DFT results

According to the study of doping limits (r2SCAN, against HSE06's band edges), Ti3Y2O9 (Pnma) has a depth of the n-type pinning level below the bottom of the conduction band of 0.06 eV and a lowest Fermi level attainable by p-type doping, referenced to the VBM of 2.49 eV. At the the study of doping limits (r2SCAN+rVV10, against HSE06's band edges) level, In3Li3SiTe4Se4 (P-4) shows a depth of the n-type pinning level below the bottom of the conduction band of 1.09 eV, a lowest Fermi level attainable by p-type doping, referenced to the VBM of 1.00 eV and a doping limit (lesser of n-type and p-type) of 1.00 eV. At the the study of doping limits (r2SCAN, against HSE06's band edges) level, zinc cyanamide (ZnCN2) (I-42d) shows a depth of the n-type pinning level below the bottom of the conduction band of 0.80 eV, a lowest Fermi level attainable by p-type doping, referenced to the VBM of 1.21 eV and a higher of the two doping limits, each measured into the gap from its band edge of 1.21 eV. According to the study of doping limits (r2SCAN, against HSE06's band edges), SrLi2GeS4 (I-42m) has a depth of the n-type pinning level below the bottom of the conduction band of 0.68 eV. At the the study of doping limits (r2SCAN, against HSE06's band edges) level, chalcopyrite BeSiSb2 (I-42d) shows a depth of the n-type pinning level below the bottom of the conduction band of 0.27 eV and a lowest Fermi level attainable by p-type doping, referenced to the VBM of -0.19 eV. At the the study of doping limits (r2SCAN, against HSE06's band edges) level, NdHfSbO6 (P312) shows a depth of the n-type pinning level below the bottom of the conduction band of 1.50 eV and a lowest Fermi level attainable by p-type doping, referenced to the VBM of 2.87 eV. At the the study of doping limits (r2SCAN, against HSE06's band edges) level, monoclinic double perovskite NbSmSr2O6 shows a depth of the n-type pinning level below the bottom of the conduction band of 0.38 eV. At the the study of doping limits (r2SCAN, against HSE06's band edges) level, CuK2PO4 (C2/m) shows a depth of the n-type pinning level below the bottom of the conduction band of 2.50 eV.